{"formula": "Zn₃MgTe₄", "sg": "I4̄2m", "xc": "r²SCAN+rVV10", "elongation of the equilibrium morphology": 1, "flatness of the Wulff construction": 1.02, "percentage of total facet area from the dominant form in the equilibrium morphology [%]": 64, "average surface energy γ_avg of the Wulff particle [J m-2]": 0.44, "formation energy of a 5 nm nanoparticle [eV per atom]": -0.538, "sphericity of the equilibrium crystal shape": 0.91}
{"formula": "Mn5B6", "sg": "Cmmm", "xc": "r²SCAN", "elongation of the equilibrium morphology": 1.02, "flatness of the Wulff construction": 1.01, "average surface energy γ_avg of the Wulff particle [J m-2]": 2.351, "formation energy of a 5 nm nanoparticle [eV per atom]": -0.255}
{"formula": "AlNb₃C₂", "sg": "P6₃/mmc", "xc": "r²SCAN", "elongation of the equilibrium morphology": 1.19, "flatness of the Wulff construction": 1, "percentage of total facet area from the dominant form in the equilibrium morphology [%]": 42, "average surface energy γ_avg of the Wulff particle [J m-2]": 2.33, "formation energy of a 5 nm nanoparticle [eV per atom]": -0.388, "sphericity of the equilibrium crystal shape": 0.93}
{"formula": "FeB-type HfB", "xc": "r²SCAN", "elongation of the equilibrium morphology": 1.06, "flatness of the Wulff construction": 1.06, "percentage of total facet area from the dominant form in the equilibrium morphology [%]": 20, "average surface energy γ_avg of the Wulff particle [J m-2]": 2.72, "formation energy of a 5 nm nanoparticle [eV per atom]": -0.513, "sphericity of the equilibrium crystal shape": 0.95}
{"formula": "La7Ir5", "sg": "C2/m", "xc": "r²SCAN", "elongation of the equilibrium morphology": 1.06, "flatness of the Wulff construction": 1.132, "percentage of total facet area from the dominant form in the equilibrium morphology [%]": 28, "average surface energy γ_avg of the Wulff particle [J m-2]": 0.85, "formation energy of a 5 nm nanoparticle [eV per atom]": -0.552, "sphericity of the equilibrium crystal shape": 0.92}
{"formula": "Ba2GeTe2Se2", "sg": "P21/m", "xc": "r²SCAN+rVV10", "elongation of the equilibrium morphology": 1.01, "flatness of the Wulff construction": 1.219, "percentage of total facet area from the dominant form in the equilibrium morphology [%]": 38, "average surface energy γ_avg of the Wulff particle [J m-2]": 0.37, "formation energy of a 5 nm nanoparticle [eV per atom]": -1.345, "sphericity of the equilibrium crystal shape": 0.88}
{"formula": "Be₂La₂O₅", "sg": "C2/c", "xc": "r²SCAN", "elongation of the equilibrium morphology": 1.03, "flatness of the Wulff construction": 1.196, "percentage of total facet area from the dominant form in the equilibrium morphology [%]": 30, "average surface energy γ_avg of the Wulff particle [J m-2]": 1.16, "formation energy of a 5 nm nanoparticle [eV per atom]": -3.254, "sphericity of the equilibrium crystal shape": 0.94}
{"formula": "Al₂MgS₄", "sg": "Pnma", "xc": "r²SCAN+rVV10", "elongation of the equilibrium morphology": 1.13, "flatness of the Wulff construction": 1.12, "percentage of total facet area from the dominant form in the equilibrium morphology [%]": 27, "average surface energy γ_avg of the Wulff particle [J m-2]": 0.76, "formation energy of a 5 nm nanoparticle [eV per atom]": -1.306, "sphericity of the equilibrium crystal shape": 0.94}
{"formula": "PdHf₅Sb₃", "sg": "P6₃/mcm", "xc": "r²SCAN", "elongation of the equilibrium morphology": 1.17, "flatness of the Wulff construction": 1, "percentage of total facet area from the dominant form in the equilibrium morphology [%]": 53, "average surface energy γ_avg of the Wulff particle [J m-2]": 1.288, "formation energy of a 5 nm nanoparticle [eV per atom]": -0.398, "sphericity of the equilibrium crystal shape": 0.94}
{"formula": "Tl2Ba2CaCu2O8", "sg": "I4/mmm", "xc": "r²SCAN", "remark": "with most of the surface rearranged", "elongation of the equilibrium morphology": 1.08, "flatness of the Wulff construction": 1, "percentage of total facet area from the dominant form in the equilibrium morphology [%]": 66, "average surface energy γ_avg of the Wulff particle [J m-2]": 0.742, "formation energy of a 5 nm nanoparticle [eV per atom]": -1.592, "sphericity of the equilibrium crystal shape": 0.95}
{"formula": "TaTiSbO₆", "sg": "P1̄", "xc": "r²SCAN+U", "elongation of the equilibrium morphology": 1.08, "flatness of the Wulff construction": 1.57, "percentage of total facet area from the dominant form in the equilibrium morphology [%]": 35, "average surface energy γ_avg of the Wulff particle [J m-2]": 0.74, "formation energy of a 5 nm nanoparticle [eV per atom]": -2.697, "sphericity of the equilibrium crystal shape": 0.88}
{"formula": "cubic Ag₃PO₄", "xc": "r²SCAN", "elongation of the equilibrium morphology": 1, "flatness of the Wulff construction": 1, "percentage of total facet area from the dominant form in the equilibrium morphology [%]": 87, "average surface energy γ_avg of the Wulff particle [J m-2]": 0.47, "formation energy of a 5 nm nanoparticle [eV per atom]": -1.171, "sphericity of the equilibrium crystal shape": 0.93}
{"formula": "Mn₄Zr₃Ge₄", "sg": "Immm", "xc": "r²SCAN", "elongation of the equilibrium morphology": 1.09, "flatness of the Wulff construction": 1.12, "percentage of total facet area from the dominant form in the equilibrium morphology [%]": 57, "average surface energy γ_avg of the Wulff particle [J m-2]": 1.49, "formation energy of a 5 nm nanoparticle [eV per atom]": -0.367, "sphericity of the equilibrium crystal shape": 0.92}
{"formula": "Co₄Fe₃", "sg": "I4/mmm", "xc": "r²SCAN", "elongation of the equilibrium morphology": 1, "flatness of the Wulff construction": 1, "percentage of total facet area from the dominant form in the equilibrium morphology [%]": 32, "average surface energy γ_avg of the Wulff particle [J m-2]": 2.79, "formation energy of a 5 nm nanoparticle [eV per atom]": 0.059, "sphericity of the equilibrium crystal shape": 0.95}
{"formula": "Ru₅TaY₂B₂", "sg": "P4/mbm", "xc": "r²SCAN", "elongation of the equilibrium morphology": 1, "flatness of the Wulff construction": 1, "percentage of total facet area from the dominant form in the equilibrium morphology [%]": 24, "average surface energy γ_avg of the Wulff particle [J m-2]": 2.325, "formation energy of a 5 nm nanoparticle [eV per atom]": -0.279, "sphericity of the equilibrium crystal shape": 0.96}
{"formula": "Sc₅C", "sg": "R3̄m", "xc": "r²SCAN", "elongation of the equilibrium morphology": 1, "flatness of the Wulff construction": 1.17, "average surface energy γ_avg of the Wulff particle [J m-2]": 1.259, "formation energy of a 5 nm nanoparticle [eV per atom]": -0.029, "sphericity of the equilibrium crystal shape": 0.92}